{"formula": "monoclinic RbO₂F₂", "sg": "C2/m", "case": "(010)-oriented surface, film 8.8 angstroms in thickness", "xc": "optB86b-vdW", "IP [eV]": 6.20}
{"formula": "monoclinic Cd₃ZnTe₂Se₂", "sg": "C2", "xc": "vdW-DF-cx", "hole effective mass (harmonic mean over directions) [m_0]": 0.169, "modulus of rigidity (Hill average) [GPa]": 13.52, "Hill Young's modulus EH [GPa]": 37.08, "maximum zone-centre vibrational frequency of the computational cell [cm^-1]": 207.0, "Poisson's ratio (Hill)": 0.371, "longitudinal sound velocity vl (polycrystalline) [km s⁻¹]": 3.429}
{"formula": "Sb3Se2", "sg": "C2/m", "xc": "DFT (PBEsol)", "DOS within ~0.4 eV of EF [states/eV per atom]": 0.421}
{"formula": "HfAuAg", "sg": "P4/nmm", "case": "neutral Ag-on-Au antisite, 24-atom cell", "xc": "DFT (PBEsol)", "DOS within ~0.4 eV of EF [states/eV per atom]": 0.400}
{"formula": "hexagonal BaMgCu₂", "sg": "P6₃/mmc", "case": "substitutional silver impurity at the copper site (Ag_Cu), 1-in-16 replacement", "xc": "optB86b-vdW", "remark": "doubtful: it includes the strain energy of another functional's geometry", "substitution energy [eV]": -0.28}
{"formula": "trigonal BaTiP₂O₈", "sg": "P3̄", "xc": "SevenNet-l3i5 (machine-learned potential)", "C44 [GPa]": 26.09, "maximum zone-centre vibrational frequency of the computational cell [cm^-1]": 1118, "Poisson's ratio (Hill)": 0.199, "longitudinal sound velocity vl (polycrystalline) [km s⁻¹]": 4.731, "transverse sound velocity vt of the polycrystalline aggregate [km s⁻¹]": 2.901, "θD^el [K]": 393.9}
{"formula": "Ge5Si", "sg": "R32", "case": "neutral Si interstitial, 48-atom cell, Ge-rich", "xc": "HSE06 hybrid DFT", "remark": "doubtful: it includes the strain energy of another functional's geometry", "energy of formation [eV]": 4.00}
{"formula": "Cs2K2CdAsP", "sg": "R3m", "xc": "mBEEF", "formation energy per atom [eV atom⁻¹]": -0.49}
{"formula": "Cd3Zn2Se2Te3", "sg": "Imm2", "case": "(100) surface, 4.3 Å film", "xc": "r2SCAN meta-GGA", "conduction band minimum below the vacuum level [eV]": 3.42}
{"formula": "rhombohedral Fe₃Ni₅", "sg": "R3m", "case": "(112̄0)-oriented surface, film 6.2 angstroms in thickness", "xc": "r2SCAN meta-GGA", "surface formation energy [J m-2]": 2.35}
{"formula": "stannite-type Cu₂ZnSiTe₄", "case": "substitutional zirconium impurity at the copper site (Zr_Cu), 1-in-10 replacement", "xc": "DFT (PBEsol)", "remark": "doubtful", "total spin moment per cell [μ_B]": 0.243, "maximum atom-resolved spin moment [μ_B]": 0.065}
{"formula": "cubic Na₂LiRhH₆", "sg": "Fm3̄m", "case": "neutral sodium vacancy defect (Vac_Na), 40-atom simulation cell", "xc": "r2SCAN meta-GGA", "total spin moment per cell [μ_B]": 1, "maximum atom-resolved spin moment [μ_B]": 0.151}
{"formula": "monoclinic Zr₂PtGe₂", "sg": "C2/m", "xc": "SevenNet-0 (machine-learned potential)", "incompressibility [GPa]": 136}
{"formula": "tetragonal LaMo₂Si₂C", "sg": "P4/mmm", "xc": "DFT (PBEsol)", "DOS within ~0.4 eV of EF [states/eV per atom]": 0.513}
{"formula": "rhombohedral Ti₂CuAl₃", "sg": "R3̄m", "case": "neutral titanium on the copper site (Ti_Cu), 48-atom simulation cell", "xc": "r2SCAN meta-GGA", "average displacement of first-nearest-neighbor atoms away from the defect site [Å]": 0.089, "greatest distance moved by any host atom [Å]": 0.100}
{"formula": "Zr4AuGe", "sg": "P4/mcc", "xc": "PET-OMat-S (machine-learned potential)", "formation energy per atom [eV atom⁻¹]": -0.53}
{"formula": "TiPtGa", "sg": "P63/mmc", "xc": "r2SCAN meta-GGA", "DOS within ~0.2 eV of EF [states/eV per atom]": 0.566}
{"formula": "rhombohedral Nb₃Mo₃SnGe", "sg": "R3", "case": "substitutional indium impurity at the tin site (In_Sn), 1-in-4 replacement", "xc": "r2SCAN+SOC", "substitution energy [eV]": 0.56}
{"formula": "monoclinic Pt₄CuGa", "sg": "C2/m", "case": "(100)-oriented surface, film 11.0 angstroms in thickness", "xc": "r2SCAN+SOC", "work function Φ [eV]": 5.57}
{"formula": "orthorhombic Ag₂PO₄", "sg": "Fddd", "case": "(001)-oriented surface, film 8.9 angstroms in thickness", "xc": "HSE06 hybrid DFT", "calculated Eg [eV]": 0.00}
{"formula": "GdCuIn", "sg": "P-62m", "case": "(10-10) surface, 19.2 Å film", "xc": "DFT (PBEsol)", "avg. NN distance rNN [Å]": 2.799, "distance between the top and bottom atomic planes of the slab [Å]": 17.77, "min. internuclear distance [Å]": 2.704}
{"formula": "Ta3TiC2Sn2", "sg": "P3m1", "xc": "r2SCAN meta-GGA", "DOS within ~0.2 eV of EF [states/eV per atom]": 0.430}
{"formula": "SrIn5", "sg": "P6/mmm", "case": "neutral Sr-on-In antisite (14-fold site), 36-atom cell", "xc": "HSE06 hybrid DFT", "remark": "doubtful", "DOS within ~0.4 eV of EF [states/eV per atom]": 0.484}
{"formula": "monoclinic K₂TeBr₄I₂", "sg": "C2/m", "case": "(001)-oriented surface, film 12.9 angstroms in thickness", "xc": "HSE06 hybrid DFT", "surface formation energy [J m-2]": 0.04}
{"formula": "hexagonal Hf₆HgPb₂", "sg": "P6̄2m", "xc": "HISS", "calculated Eg [eV]": 0.00}
{"formula": "monoclinic TiWO₅", "sg": "Cm", "case": "(010)-oriented surface, film 7.6 angstroms in thickness", "xc": "HSE06 hybrid DFT", "surface formation energy [J m-2]": 0.55}
{"formula": "trigonal HfZrNbS₆", "sg": "P312", "xc": "rVV10", "average volume per atom [Å³/atom]": 21.7}
{"formula": "tetragonal ScHfCu", "sg": "P4/nmm", "xc": "N12", "remark": "without LO-TO splitting", "highest phonon wavenumber at q = 0 (without LO–TO splitting) [cm^-1]": 213}
{"formula": "orthorhombic Ru₇CoAl₈", "sg": "Cmmm", "case": "neutral cobalt on the ruthenium site (Co_Ru) (site 1 of 4), 32-atom simulation cell", "xc": "r2SCAN meta-GGA", "average displacement of first-nearest-neighbor atoms away from the defect site [Å]": -0.028, "greatest distance moved by any host atom [Å]": 0.029}
{"formula": "monoclinic Sc₈P₃S₄", "sg": "C2/m", "case": "neutral scandium vacancy defect (Vac_Sc) (next to 1 P and 4 S), 30-atom simulation cell", "xc": "DFT-LDA", "DOS within ~0.4 eV of EF [states/eV per atom]": 0.430}
{"formula": "MgPd4Zn2Ga", "sg": "P4/mmm", "case": "neutral Pd vacancy, 32-atom cell, from the pure elements", "xc": "PET-OMat-S (machine-learned potential)", "energy of formation [eV]": 1.59}
{"formula": "Sc4IrPt2Zn", "sg": "R-3m", "case": "neutral Sc-on-Pt antisite, 32-atom cell, from the pure elements", "xc": "r2SCAN+SOC", "energy of formation [eV]": 3.30}